Within GGA-PBEsol, Ir2Co3Ag in P3m1 is found to have a c13 of 123.0 GPa, a c33 of 367.3 GPa, a c44 of 63.29 GPa, a maximum local spin moment of 1.801 μ_B, a ν_H of 0.316 and a longitudinal wave velocity of the polycrystalline aggregate of 5.037 km s⁻¹.

Within GGA-PBEsol, hexagonal Nb2Mn3Al in P6_3/mmc is found to have a c13 of 146.0 GPa, a c33 of 369.4 GPa, a c44 of 80.93 GPa, a maximum local spin moment of 0.630 μ_B, a ν_H of 0.374 and a longitudinal wave velocity of the polycrystalline aggregate of 6.200 km s⁻¹.

trigonal InSbSSe2 in P3m1 was studied in rVV10, where its c13 equals 20.13 GPa, its c33 equals 48.07 GPa, its c44 equals 8.70 GPa and its ν_H equals 0.361.

rhombohedral InAl4P4As in R3m was studied in GGA-PBEsol, where its c13 equals 43.35 GPa, its c33 equals 152.5 GPa, its c44 equals 36.07 GPa, its ν_H equals 0.279, its empirical-model Hv equals 6.210 GPa and its longitudinal wave velocity of the polycrystalline aggregate equals 6.470 km s⁻¹.

Within GGA-PBEsol, Mn4GaC2As in P-6m2 is found to have a c13 of 147.5 GPa, a c33 of 320.1 GPa, a c44 of 111.9 GPa, a maximum local spin moment of 1.643 μ_B, a ν_H of 0.287 and a longitudinal wave velocity of the polycrystalline aggregate of 6.605 km s⁻¹.

Within GGA-PBEsol, trigonal Hf2ZrSiC4 in P3m1 is found to have a c13 of 129.6 GPa, a c33 of 215.0 GPa, a c44 of 45.97 GPa, a ν_H of 0.359, a longitudinal wave velocity of the polycrystalline aggregate of 5.523 km s⁻¹ and a speed of sound (shear waves, polycrystal) of 2.590 km s⁻¹.

rhombohedral MgZn3Se3Te in R3m was studied in GGA-PBEsol, where its c13 equals 34.03 GPa, its c33 equals 99.08 GPa, its c44 equals 16.61 GPa, its ν_H equals 0.327, its longitudinal wave velocity of the polycrystalline aggregate equals 4.137 km s⁻¹ and its speed of sound (shear waves, polycrystal) equals 2.099 km s⁻¹.

Within GGA-PBEsol, rhombohedral BaB2GeO6 in R-3 is found to have a c13 of 84.78 GPa, a c33 of 120.5 GPa, a c44 of 34.31 GPa and a ν_H of 0.318.

Within GGA-PBEsol, Hf2Mn3Fe in P63/mmc is found to have a c13 of 159.6 GPa, a c33 of 351.9 GPa, a c44 of 79.42 GPa, a maximum local spin moment of 1.129 μ_B, a ν_H of 0.333 and a longitudinal wave velocity of the polycrystalline aggregate of 4.716 km s⁻¹.

tetragonal MnFe2PdNi2 in P4/mmm was studied in GGA-PBEsol, where its c13 equals 163.9 GPa, its c33 equals 275.4 GPa, its c44 equals 120.8 GPa, its maximum local spin moment equals 3.226 μ_B, its ν_H equals 0.299 and its longitudinal wave velocity of the polycrystalline aggregate equals 5.715 km s⁻¹.

tetragonal VCu2 in I4/mmm was studied in GGA-PBEsol, where its c13 equals 146.6 GPa, its c33 equals 257.9 GPa, its c44 equals 115.7 GPa, its ν_H equals 0.346, its longitudinal wave velocity of the polycrystalline aggregate equals 5.631 km s⁻¹ and its speed of sound (shear waves, polycrystal) equals 2.730 km s⁻¹.

tetragonal Co8In in I4/mmm was studied in GGA-PBEsol, where its c13 equals 162.4 GPa, its c33 equals 281.7 GPa, its c44 equals 130.8 GPa, its maximum local spin moment equals 1.555 μ_B, its ν_H equals 0.307 and its longitudinal wave velocity of the polycrystalline aggregate equals 5.811 km s⁻¹.